First-principles data

Compound & Symmetry & Case & Method & Remark & Result \\
\hline
tetragonal rutile SnO₂ & - & Fe dopant on a Sn site (Fe_Sn), charge 0, spin 2, about D2h symmetry, nucleus: Sn with 6 O at 2.04 to 2.08 Å, 3.7 Å from the atom with the most spin, mean of 4 alike & HSE06 hybrid DFT & - & Voronoi atomic spin population ρ 0.002 electrons; s-orbital spin population in the atom's PAW sphere 0.001 electrons; local p-channel spin population (PAW-sphere projection) 0.001 electrons; N_d↑ − N_d↓ in the atom's PAW sphere 0.002 electrons; f-electron spin density integrated over the atomic PAW sphere 0.001 electrons \\
baddeleyite-type HfO₂ & - & W in an interstitial position (Wᵢ), charge +3, spin 1/2, about C1 symmetry, nucleus: Hf with 7 O at 2.07 to 2.21 Å, 2.85 Å from the atom with the most spin & HSE06 hybrid DFT & - & Voronoi atomic spin population ρ 0.083 electrons; local p-channel spin population (PAW-sphere projection) 0.002 electrons; N_d↑ − N_d↓ in the atom's PAW sphere 0.059 electrons \\
Si & - & substitutional S (S_Si), charge +1, spin 1/2, about C3v symmetry, nucleus: Si with 4 Si at 2.36 Å, 5.87 Å from the atom with the most spin, mean of 9 alike & HSE06 hybrid DFT & - & Voronoi atomic spin population ρ 0.006 electrons; s-orbital spin population in the atom's PAW sphere 0.001 electrons; local p-channel spin population (PAW-sphere projection) 0.001 electrons \\
GaAs & - & complex formed by an As-site vacancy and H in an interstitial position (V_As–Hᵢ), charge -1, spin 1/2, about C1 symmetry, nucleus: Ga with 4 As at 2.45 to 2.46 Å, 4.14 Å from the atom with the most spin & HSE06 hybrid DFT & this charge is never the stable one & Voronoi atomic spin population ρ 0.029 electrons; s-orbital spin population in the atom's PAW sphere 0.007 electrons; local p-channel spin population (PAW-sphere projection) 0.014 electrons; N_d↑ − N_d↓ in the atom's PAW sphere 0.004 electrons \\
zinc-blende SiGe & F-43m & vacancy of Ge next to a vacancy of Si, an ordered alloy, charge -1, spin 1/2, about C1 symmetry, nucleus: Si with 3 Ge at 2.40 to 2.51 Å, 5.75 Å from the atom with the most spin & r2SCAN on HSE06 geometries & the ground state is unsure; sensitive to the k-mesh & Voronoi atomic spin population ρ -0.038 electrons \\
beta-Si₃N₄ & - & complex formed by a C dopant on a Si site and a N-site vacancy (C_Si–V_N), charge -2, spin 1/2, on the N site with 3 Si at a mean 1.74 Å, about C1 symmetry, nucleus: Si with 4 N at 1.72 to 1.77 Å, 3.05 Å from the atom with the most spin & r2SCAN on HSE06 geometries & - & Voronoi atomic spin population ρ 0.021 electrons \\
4H-SiC & - & Fe dopant on a Si site (Fe_Si), 4H polytype, charge +1, spin 3/2, on the hexagonal site of Si, about C3v symmetry, nucleus: C with 4 Si at 1.88 to 1.90 Å, 4.77 Å from the atom with the most spin, mean of 3 alike & r2SCAN on HSE06 geometries & the ground state is unsure & Voronoi atomic spin population ρ 0.001 electrons \\
alpha-quartz SiO₂ & P3₂21, no. 154 & N dopant on an O site (N_O), charge +1, spin 1, about C1 symmetry, nucleus: Si with 3 O at 1.58 to 1.59 Å and 1 N at 1.81 Å, 1.81 Å from the atom with the most spin & PBEsol on HSE06 geometries & HSE06, which gave the structure, may spread the hole too far & Voronoi atomic spin population ρ -0.006 electrons \\